r2SCAN+rVV10 gives Rb8Au3Br4Cl (R-3m) a gold electric field gradient (Vzz) of -0.75 ×10²¹ V/m², a (Vxx − Vyy)/Vzz at the Au site of 0.51, a magnitude of e²qQ/h at the Au site of 9.86 MHz and a highest-frequency Au NQR line of 5.13 MHz.

DFT (r2SCAN) predicts that SrAu6Ga (No. 166) has a gold electric field gradient (Vzz) of -16.1 ×10²¹ V/m² and a (Vxx − Vyy)/Vzz at the Au site of 0.51.

DFT (r2SCAN) predicts that Pd2Ag8Au (No. 12) has a gold electric field gradient (Vzz) of -0.91 ×10²¹ V/m² and a (Vxx − Vyy)/Vzz at the Au site of 0.46.

r2SCAN+rVV10 predicts that C14H18Br2HgN2 (No. 2) has a mercury electric field gradient (Vzz) of -25.5 ×10²¹ V/m², a (Vxx − Vyy)/Vzz at the Hg site of 0.48, a magnitude of e²qQ/h at the Hg site of 239 MHz and a highest-frequency Hg NQR line of 124 MHz.